| Crystal | Symmetry | System | Method | Calculated minimum direct band gap [eV] | Elastic strain energy [meV/atom] | ⟨σ_∥⟩ (tension positive) [GPa] |
|---|---|---|---|---|---|---|
| ScMoN3 | Ama2, no. 40 | (100) in-plane biaxial strain of +1.5% | hybrid DFT (HSE06) | 2.290 | 3.637 | 2.866 |